[rev-vdW-DF2] reaction Mo((CH3)3CN)2(N(CH3)2)N* + H* → Mo((CH3)3CN)2N* + HN(CH3)2* on Mo/N-terminated β-Mo2N(001) (remark: this method puts whole depositions too far uphill; the program warned about an electronic state): reaction energy (each species adsorbed separately) = 0.47 eV
[optB88-vdW//rev-vdW-DF2] breakdown of CH2NH2 already adsorbed on molybdenum (110) into CH2* and NH2* (remark: not checked against measurements): reaction energy (each species adsorbed separately) = -0.90 eV
[r2SCAN+rVV10//rev-vdW-DF2] elementary step SiClOH* + * → SiOH* + Cl* on tetragonal MoSi2(112) with Si termination (remark: not checked against measurements; the surface itself rearranges): reaction energy (each species adsorbed separately) = -0.27 eV
[optB88-vdW//rev-vdW-DF2] the reaction Me-amd* + N2H4* → HMe-amd* + NH2NH* on Ru(10-15), HMe-amd: N,N'-dimethylacetamidine, Me-amd: N,N'-dimethylacetamidinate (remark: not checked against measurements): reaction energy (each species adsorbed separately) = -0.07 eV
[RPBE//rev-vdW-DF2] the reaction CH3CH2CH2CH2* → CH3CH2CHCH2* + H* on Rh(111) (remark: not checked against measurements): reaction energy (each species adsorbed separately) = -0.13 eV
[r2SCAN+rVV10] clean W(110), reaction Ru(EtCp)(dmpd) → Ru(dmpd)* + EtCp* (Ru(EtCp)(dmpd) = (2,4-dimethylpentadienyl)(ethylcyclopentadienyl)ruthenium), slab cell with a surface area of 1.13 nm² (remark: not checked against measurements): reaction energy (from the separated reactants to the adsorbed products, with the surface annealed) = -5.02 eV
[rev-vdW-DF2] CH2CO* → CH2* + CO* over the Si-terminated (011) facet of RhSi (MnP-type structure, b < a < c) (remark: not checked against measurements): reaction energy (each species adsorbed separately) = 0.22 eV
[r2SCAN+rVV10] clean Cu(111), reaction MoO2Cl* → MoO2* + Cl* (further dissociation; following MoO2Cl2 → MoO2Cl* + Cl*; the grafted Mo is bonded to three Cu of the surface), lateral cell area of 0.88 nm² (remark: not checked against measurements): reaction energy = 0.78 eV
[r2SCAN+rVV10//rev-vdW-DF2] reaction tmeda* → CH3N(CH3)CH2CHN(CH3)CH3* + H* on Al/Co-terminated CoAl(110), tmeda: tetramethylethylenediamine (remark: not checked against measurements; the slab's lower magnetic state isn't used): reaction energy (each species adsorbed separately) = -0.80 eV
[optB88-vdW//r2SCAN+rVV10] a-SiO2 (4.1 OH/nm²), reaction O-H* + SiMe3(NHSiMe3) → O-SiMe3* + SiMe3(NH2) (SiMe3(NHSiMe3) = hexamethyldisilazane), slab cell with a surface area of 1.45 nm² (remark: not checked against measurements; one patch of a glass that a learned potential made; the reference surface relaxed to a lower form; the slab has a lower form): reaction energy (from the separated reactants to the adsorbed products) = -1.69 eV, reaction energy (from the separated reactants to the separated products) = -0.82 eV, desorption energy of the gaseous product = 0.87 eV
[RPBE//rev-vdW-DF2] SiBr2I* dissociation to SiBrI* + Br* over Si-terminated TiSi(210) (lattice constants b < c < a) (remark: not checked against measurements): reaction energy (each species adsorbed separately) = -0.17 eV
[r2SCAN+rVV10] bare C54-TiSi2(001), reaction HfCp(NMe2)3 → Hf(C5H5)(NMe2)2* + NMe2* (HfCp(NMe2)3 = (cyclopentadienyl)tris(dimethylamido)hafnium), 1.57 nm² cell (remark: not checked against measurements; other bonds change too; the slab has a lower form): reaction energy (from the separated reactants to the adsorbed products) = -2.70 eV